Calculated properties

Experimentally, BaAl2O4 (P63) has a band gap of 5.8 eV (approximate). We ran HSE06 on barium aluminate (P6_322) and found that its theoretical Eg is 5.61 eV.

When Mo3Ni (Pm-3n) is calculated with HISS, the theoretical Eg is 0.00 eV.

When Cd2SnGeP4 (I-4) (+3.6% biaxial strain in the (100) plane, other dimensions held) is calculated with DD-RSH-CAM+SOC, the theoretical Eg is 0.87 eV.

When BeMg3Se2Te2 (Pmm2) is calculated with vdW-DF3-opt2, the theoretical Eg is 1.96 eV.